DFT results

Task: estimate the r2SCAN+rVV10 result for Sn substituting for N in free-standing single-layer h-BN (remark: the conduction band edge is a weakly bound state; such values missed their lab check).
Answer: (+1/0) defect level below the bottom of the conduction band 4.46 eV and (0/-1) defect level below the bottom of the conduction band 2.06 eV

Task: estimate the PBEsol result for SiO2 (P3121) (α-quartz phase, tensile loading in the [2-1-10] direction, remaining stresses relaxed to zero) (remark: past the first instability in r2SCAN).
Answer: true axial stress σt under 35% tensile strain 44.6 GPa and true axial stress σt under 35.6% tensile strain 45.2 GPa

Task: estimate the HSE06 result for boron-doped wurtzite AlN (16.7% of cation sites) with dopants only in alternate basal planes (Al40B8N48 cell at its equilibrium lattice parameters) (remark: this method missed its lab check).
Answer: calculated bandgap (counting any defect levels) 4.94 eV

Task: estimate the HSE06-D3(BJ)//r2SCAN+rVV10 result for tetrakis(ethylmethylamido)hafnium adsorbed on amorphous HfO2 surface with an OH density of 6.7 nm⁻² (supercell area of 1.19 nm²) (remark: not checked against measurements; a lower, reacted state exists; crowded by its periodic images; includes a rearrangement of the surface; one patch of a glass that a learned potential made).
Answer: energy change on adsorption of the intact molecule (negative if bound) -2.26 eV

Task: estimate the transition-state theory on HSE06-D3(BJ)//r2SCAN+rVV10 result for the reaction O-H* + Ru(EtCp)2 → O-Ru(EtCp)* + EtCpH (Ru(EtCp)2 = bis(ethylcyclopentadienyl)ruthenium) on amorphous TiO2 with 4.1 OH per nm² (1.46 nm² cell, gas at 10 Pa) (remark: r2SCAN+rVV10 missed its lab check on sticking probabilities; one patch of a glass that a learned potential made).
Answer: log10 of the net rate per site in s⁻¹ at 150 °C, for this reaction in the absence of competing ones -13.8, log10 of the net rate per site in s⁻¹ at 250 °C, for this reaction in the absence of competing ones -8.4, log10 of the net rate per site in s⁻¹ at 350 °C, for this reaction in the absence of competing ones -6.3 and log10 of the net rate per site in s⁻¹ at 450 °C, for this reaction in the absence of competing ones -5.1

Task: estimate the RPBE//rev-vdW-DF2 result for the reaction CCHC(O)CHC* → CCHCO* + CHC* on Ru(0001).
Answer: reaction barrier measured from the adsorbed reactant 1.17 eV

Task: estimate the LAK on r2SCAN geometries result for an O atom (bonded to 2 Ga and 1 Zn; 3.71 Å from the defect) at an O vacancy holding one H (charge +1; as H on metal; the missing O was bonded to 1 In, 2 Ga and 1 Zn; nearest metals Ga at 2.0 Å, Ga at 2.0 Å, Zn at 2.1 Å, In at 2.4 Å and Zn at 3.7 Å) in amorphous InGaZnO4 with a low mass density of 5.24 g cm⁻³ (remark: such values missed their lab check; a learned potential made the glass; the structure isn't a minimum in HSE06).
Answer: ¹⁷O NMR quadrupolar coupling parameter C_Q 3.77 MHz

Task: estimate the r2SCAN + T-matrix and Boltzmann transport result for Gd on Mg's site in MgO (Fm-3m) (charge +1, no free-carrier scattering, 1e20 defects/cm³, 300 K, relaxation-time approximation) (remark: this method missed its lab check on dopants that give free carriers; the defect's scattering is probably a little low).
Answer: frequency at which the cumulative κL reaches 50% of its total 6.6 THz and MFP below which phonons contribute 50% of the lattice thermal conductivity 21 nm

Q: What does harmonic transition-state theory on rev-vdW-DF2 give for CH3CH2CH2C* → CH3CH2CHC* + H* on the Si-terminated (10-11) surface of hexagonal MoSi2 (remark: this method missed its lab check on barriers)?
A: The log10 of the forward rate constant in s⁻¹ at 200 °C is 10.3, the log10 of the forward rate constant in s⁻¹ at 300 °C is 10.8, the log10 of the forward rate constant in s⁻¹ at 400 °C is 11.1 and the log10 of the reverse rate constant in s⁻¹ at 300 °C, per site at unit coverages is 8.5.

Task: estimate the r2SCAN-D4//ωB97X-D3(BJ) result for the capture of a free electron by vapor-phase AlCl(NH2)2 with dissociation to AlCl(NH2)⁻ + NH2 (remark: not checked against measurements).
Answer: thermochemical threshold at 0 K 2.82 eV

Q: What does ωB97M-V/SMD//B3LYP-D4 give for the second transition state in the aqueous cleavage of the Si-N bond of Si(OH)3-N(CH3)2 (a cluster model of SiCN) by OH⁻ (3 further explicit waters, etchant at 1 mol/L, associative path; at this point: Si-N breaks)?
A: The Si(central)–N(leaving) Wiberg index is 0.19, the intrinsic atomic orbital (IAO) charge on the Si center is 1.84 e and the net atomic charge of the leaving N from IAO population analysis is -0.48 e.

Task: estimate the PBE0-D3(BJ) on r2SCAN+rVV10 geometries result for the reaction Si-Si + NH3 → Si-NH2 + H-Si of one molecule with one Si-Si bond in glassy SiO_x at x = 1.5 (Si44O66 structural model) (single site chosen for a low-energy TS: bond length 2.42 Å, Si under attack bound to 2 O and 2 Si, departing Si bound to 2 O and 2 Si with angles of 102°, 111° and 117° to that bond) (remark: barely checked against measurements; the glass is a bond-switching model; probably about 0.2 eV too low, to judge by coupled cluster on molecules).
Answer: transition state energy ETS (referenced to the free gas and pristine glass) 1.05 eV and Ea (from the molecule's lowest state next to the bond) 1.28 eV